Calculated properties

Hf4SnC2As in P-6m2 / DFT-HSE06 / computed E_gap: 0.0 eV
Mg2OS in Pmmn, -0.8% (001) biaxial strain / DFT-r2SCAN / first-shell S bond distance (max.): 2.802 Å / strain perpendicular to the (001) plane: 0.522 %
BaAg2SnS2Se2 in C2, -2% (001) biaxial strain / DFT-HSE06 / computed minimum vertical band gap: 1.669 eV / strain energy: 3.254 meV per atom / ⟨σ∥⟩ (tension positive): -0.980 GPa
RuRh3Pt4 in P4/mmm / DFT-PBEsol (remark: without LO-TO splitting) / maximum zone-center phonon frequency (no LO-TO splitting): 212 cm^-1
InAl3N2As2 in P3m1 / DFT (LDA) / atomic volume: 17 Å^3/atom
Cd3HgZn2Te6 in Cm / DFT-r2SCAN / atomic volume: 33 Å^3/atom
HgZn2SeTe2 in Imm2, uniaxial strain ε = +1% along [010] / DFT-HSE06 / first-shell Hg bond distance (max.): 2.803 Å / mean transverse normal strain: -0.298 %
NbCu2Ag in P4/mmm / WC / mean density of states in a window of roughly ±0.2 eV centred on EF: 0.611 states/eV per atom / ⟨vF⟩: 4.656 10⁵ m/s
HfCoZn in Cmcm, -0.75% uniaxial strain along [100] / SevenNet-l3i5 (machine-learned potential) / atomic volume: 15 Å^3/atom
YAu3B2 in P6/mmm / DFT-PBEsol / atomic volume: 15 Å^3/atom
In4BiSb3 in I4mm, under 1.5 GPa / r²SCAN+D4 / mean density of states in a window of roughly ±0.2 eV centred on EF: 0.274 states/eV per atom
NaBaAgHfSe4 in I-4 / r²SCAN+rVV10 / directional harmonic mean hole mass ⟨1/mh*⟩⁻¹: 0.683 m_e
Ca2SeH2 in P-3m1 / DFT-PBEsol / computed E_gap: 1.1 eV
Cd5ZnTe2S2Se2 in Cm / PET-OMat-S (machine-learned potential) / bulk elastic modulus: 44 GPa
Zr2S in P-3m1 / optB88-vdW / mean density of states in a window of roughly ±0.2 eV centred on EF: 0.412 states/eV per atom / ⟨vF⟩: 3.507 10⁵ m/s
GaAl2B2As5 in R3m / DFT-HSE06 / computed E_gap: 1.0 eV
AuPt2Zn in I-4m2, -1% (001) biaxial strain / DFT-PBEsol / atomic volume: 15 Å^3/atom
ScIn2AlO6 in C2/m / r²SCAN+D3(BJ)-ATM / electron effective mass m*: 0.33 m_e
BiInO3 in Pmc21, on the lattice of BiGaO3 / HSE06+BSE / n_BSE(589 nm): 2.500
Ba3In2As2P2 in C2 / HLE17 / directional harmonic mean hole mass ⟨1/mh*⟩⁻¹: 0.495 m_e
Cd3ZnTe4 in Amm2 / DFT-r2SCAN / atomic volume: 34 Å^3/atom
KLiTe in P-6m2 / r²SCAN+D3(BJ) / ΔHf: -1.2 eV per atom
ScPdAgZn in F-43m / MACE-MPA-0 (machine-learned potential) / lowest q = 0 optical phonon frequency ν_opt (minus sign if imaginary): 85.67 cm^-1
Ni3In2Se2 in R-3m, -2.25% biaxial strain in the (11-20) plane / PET-OMAD-S (machine-learned potential) (remark: without LO-TO splitting) / maximum zone-center phonon frequency (no LO-TO splitting): 344 cm^-1